monoclinic Ag2Bi2K2NaRb [Pm] by PBEsol (remark: doubtful) => orientationally averaged electronic relative permittivity ε_r,∞ 9.883, long-wavelength refractive index n_∞ averaged over polarisation directions 3.144